Q: What does r2SCAN on HSE06 geometries give for Cu_{Si} in 4H-SiC (4H polytype, charge 0, spin 3/2, on the hexagonal site of Si, about C3v symmetry, nucleus: C with 4 Si at 1.88 to 1.89 Å, 4.76 Å from the atom with the most spin, mean of 6 alike) (remark: in a test radical the isotropic part was over 25% off the all-electron value)?
A: The isotropic ¹³C hyperfine coupling a is 4.52 MHz and the axial ¹³C hyperfine coupling b (A∥ = a + 2b) is 1.67 MHz.